Computed values

the reaction SiH2I* → SiHI* + H* on Co/Si-terminated CoSi2(110) / rev-vdW-DF2 / breaking Si-H bond distance at the TS 2.28 Å / imaginary frequency of the transition state (magnitude, rigid slab) 423 1/cm / net Bader charge of the adsorbate at the transition state -0.06 e / zero-point vibrational energy correction to the forward reaction barrier -0.06 eV
Al₄AsSb₃ (space group P4̄3m), Ru(Al) defect, alloy with ordered site occupancies / DD-RSH-CAM / distance between Ru and its nearest neighbor As in the -2 charge state 2.49 Å / off-centre displacement of the Ru atom at charge -2 0.07 Å
pristine AlN (101̄0) facet, Si atom (in H2ISi; bonded to 2 H and I, and to N of the surface) of reacted SiH2I2 (split into H2ISi (on Al and N) and I (on Al)), θ = 1.08 nm⁻² / r2SCAN on r2SCAN+rVV10 geometries (remark: other products may be lower) / ground-state partial charge on Si from Bader analysis 2.53 e / Bader charge of Si with the core hole (hole charge included) 1.69 e / number of electrons gained by the adsorbate on core-hole formation from Bader analysis, which overestimates the charge transfer 0.43
Ge on Ru's site in amorphous Ru80P20, mean over sites / PBEsol on r2SCAN geometries (remark: not checked against measurements; a learned potential made the glass; sites were chosen for an easy hop of the host's atom) / attractive interaction energy with a neighbouring Ru vacancy (negative if repulsive) 0.32 eV / energy barrier for hopping into an adjacent Ru vacancy 0.40 eV
(2×2) adatom and rest-atom reconstruction of bare Si(111), surface Si atom (bonded to 3 Si, and to O of the adsorbate; 0.2 Å above the adsorbate-free surface's top heavy atom) beside reacted acetic acid (inserted into a surface Si-Si bond), θ = 0.65 nm⁻² / HSE06 ΔSCF on r2SCAN+rVV10 geometries (remark: the real surface's full reconstruction is left out; other products may be lower) / Si 2p3/2 BE (vs. E_vac of the adsorbate-free surface, one-point calibration to experiment) 105.39 eV / Si 2p3/2 core-level shift with respect to the substrate line 1.29 eV
cobalt (space group Fm3̄m), S at a vacancy trap site, FM, S–Co CN = 12, incl. E_f(vacancy), μ_S from H₂S less the released H₂ / PBEsol on rescaled RPBE geometries (remark: not checked against measurements; it has a very soft mode at the vacancy, so its vibrations are rough) / energy of solution E_sol corrected for zero-point vibrations using RPBE frequencies 0.24 eV
HZO (space group Pc), Cr(Hf) defect, polar orthorhombic phase, Hf and Zr in alternate (001) planes, charge 0, spin 1, about C1 symmetry, nucleus: O with 1 Cr at 1.79 Å, 1 Hf at 2.32 Å and 1 Zr at 2.32 Å, 1.79 Å from the atom with the most spin / DD-PBE0 on HSE06 geometries / a_iso(¹⁷O) 4.44 MHz / anisotropic part b of the ¹⁷O hyperfine interaction (A∥ = a_iso + 2b) -7.64 MHz / ¹⁷O nuclear quadrupole coupling e²Qq/h 4.26 MHz / N↑ − N↓ in the atom's Voronoi cell -0.050 electrons
Si–Ge oxidation by HO₂⁻(aq) in SiGe modeled as the Si(GeH₃)₂F-GeH₃ cluster, 3 more waters included explicitly, 1 mol dm⁻³ etchant, oxidation proceeds stepwise / PBE0-D3(BJ)/SMD//B3LYP-D4 (remark: this method missed its lab check; another of the molecules may react from a side branch more easily; ωB97M-V's barriers for Ge and SiGe are far above those from measured etch rates) / activation free energy at 25 °C (largest rise from the reactants or any earlier minimum) 26.7 kJ/mol / common logarithm of the transition-state theory (TST) rate per bond per second in 1 molar etchant at 25 °C 8.1